Computed values

When InZn$_{2}$La$_{4}$ (R$\bar{3}$m, rhombohedral) is calculated with GGA-PBEsol (remark: without LO-TO splitting), the ω$_{max}$(Γ) is 144 cm⁻¹.
When PdVSi (Pnma, orthorhombic) is calculated with MACE-MPA-0 (machine-learned potential) (remark: without LO-TO splitting), the ω$_{max}$(Γ) is 358 cm⁻¹.
When Pb$_{3}$SeTe$_{2}$ (P$\bar{3}$m1, trigonal) is calculated with GGA-PBEsol (remark: without LO-TO splitting), the ω$_{max}$(Γ) is 130 cm⁻¹.
We ran PET-OMat-S (machine-learned potential) on ordered Mg$_{0.2}$Zn$_{0.8}$S$_{0.8}$Te$_{0.2}$ (Imm2, orthorhombic) (remark: without LO-TO splitting) and found that its ω$_{max}$(Γ) is 357 cm⁻¹.
When Pt$_{7}$Mo (I4/mmm, tetragonal) is calculated with EAM (force field) (remark: without LO-TO splitting), the ω$_{max}$(Γ) is 173 cm⁻¹.
We ran GGA-PBEsol on SrBrCl (Cmmm, orthorhombic) (remark: without LO-TO splitting) and found that its ω$_{max}$(Γ) is 218 cm⁻¹.
When Sc3MoCo4 (P4/mmm) is calculated with SevenNet-0 (machine-learned potential) (remark: without LO-TO splitting), the ω$_{max}$(Γ) is 242 cm⁻¹.
We ran PET-MAD-S 1.6 (machine-learned potential) on Al$_{6}$GaSb$_{4}$As$_{3}$ (R3m, rhombohedral) (remark: without LO-TO splitting) and found that its ω$_{max}$(Γ) is 369 cm⁻¹.
When Cu$_{3}$Lu$_{2}$Y (P4/mmm, tetragonal) is calculated with SevenNet-l3i5 (machine-learned potential) (remark: without LO-TO splitting), the ω$_{max}$(Γ) is 125 cm⁻¹.
When CaN$_{6}$ (P2$_{1}$/m, monoclinic) is calculated with PET-OMat-S (machine-learned potential) (remark: without LO-TO splitting), the ω$_{max}$(Γ) is 2299 cm⁻¹.
When AlCoRuZr (F$\bar{4}$3m, cubic) is calculated with GGA-PBEsol (remark: without LO-TO splitting), the ω$_{max}$(Γ) is 301 cm⁻¹.
We ran MACE-MPA-0 (machine-learned potential) on TiW8 (I4/mmm) (remark: without LO-TO splitting) and found that its ω$_{max}$(Γ) is 285 cm⁻¹.
We ran MACE-MPA-0 (machine-learned potential) on Al$_{2}$Co$_{5}$Ir (Amm2, orthorhombic) (remark: without LO-TO splitting) and found that its ω$_{max}$(Γ) is 328 cm⁻¹.
When Li$_{2}$SiF$_{6}$ (P321, trigonal) is calculated with GGA-PBEsol (remark: without LO-TO splitting), the ω$_{max}$(Γ) is 783 cm⁻¹.
When ZnSr$_{4}$Si$_{3}$ (Pmm2, orthorhombic) is calculated with MACE-MPA-0 (machine-learned potential) (remark: without LO-TO splitting), the ω$_{max}$(Γ) is 280 cm⁻¹.
When Bi$_{2}$CaNa$_{4}$ (R$\bar{3}$m, rhombohedral) is calculated with PET-MAD-S 1.6 (machine-learned potential) (remark: without LO-TO splitting), the ω$_{max}$(Γ) is 206 cm⁻¹.
When Zr6CuBi2 (P-62m) is calculated with GGA-PBEsol (remark: without LO-TO splitting), the ω$_{max}$(Γ) is 217 cm⁻¹.
When BeNaKGeI$_{6}$ (R3, rhombohedral) is calculated with PET-MAD-S 1.6+D3(BJ) (machine-learned potential) (remark: without LO-TO splitting), the ω$_{max}$(Γ) is 567 cm⁻¹.
We ran SevenNet-l3i5 (machine-learned potential) on LaRhPtSi2 (P4/nmm) (remark: without LO-TO splitting) and found that its ω$_{max}$(Γ) is 330 cm⁻¹.
When ordered W$_{0.5}$Mo$_{0.5}$Se$_{3}$ (P3m1, trigonal) is calculated with PET-OMAD-S (machine-learned potential) (remark: without LO-TO splitting), the ω$_{max}$(Γ) is 303 cm⁻¹.
When CuIn3As2S2 (P-4m2) is calculated with BEEF-vdW (remark: without LO-TO splitting), the ω$_{max}$(Γ) is 273 cm⁻¹.
We ran SevenNet-l3i5 (machine-learned potential) on ordered Mg$_{0.2}$Hg$_{0.8}$Se$_{0.4}$Te$_{0.6}$ (I$\bar{4}$m2, tetragonal) (remark: without LO-TO splitting) and found that its ω$_{max}$(Γ) is 242 cm⁻¹.
We ran HSE on TiTaNiSi5 (P4/mmm) (remark: without LO-TO splitting) and found that its ω$_{max}$(Γ) is 377 cm⁻¹.
When MoY$_{6}$O$_{12}$ (R$\bar{3}$, rhombohedral) is calculated with MACE-MPA-0+D3(BJ) (machine-learned potential) (remark: without LO-TO splitting), the ω$_{max}$(Γ) is 740 cm⁻¹.
When KTl2TaSe4 (I-42m) is calculated with r²SCAN (remark: without LO-TO splitting), the ω$_{max}$(Γ) is 272 cm⁻¹.
When Fe2Pd9Cu (P4/mmm) is calculated with EAM (force field) (remark: without LO-TO splitting), the ω$_{max}$(Γ) is 227 cm⁻¹.
We ran GGA-PBEsol on ordered Cd$_{0.4}$Zn$_{0.6}$S$_{0.2}$Te$_{0.8}$ (R3m, rhombohedral) (remark: without LO-TO splitting) and found that its ω$_{max}$(Γ) is 304 cm⁻¹.
We ran PET-OMat-S (machine-learned potential) on ordered Hf$_{0.5}$Ti$_{1.5}$Si (Fmm2, orthorhombic) (remark: without LO-TO splitting) and found that its ω$_{max}$(Γ) is 405 cm⁻¹.
We ran GGA-PBEsol on Zr$_{3}$CdO (Cmcm, orthorhombic) (remark: without LO-TO splitting) and found that its ω$_{max}$(Γ) is 469 cm⁻¹.
We ran LDA on AlB2-type HfB2 (P6/mmm) (+3% uniaxial strain along [0001]) (remark: without LO-TO splitting) and found that its ω$_{max}$(Γ) is 852 cm⁻¹.
We ran PET-MAD-S 1.6 (machine-learned potential) on ordered Mg$_{0.25}$Zn$_{0.75}$WSe$_{4}$ (C2, monoclinic) (remark: without LO-TO splitting) and found that its ω$_{max}$(Γ) is 304 cm⁻¹.
When Ni5Al6 (Immm) is calculated with GGA-PBEsol (remark: without LO-TO splitting), the ω$_{max}$(Γ) is 384 cm⁻¹.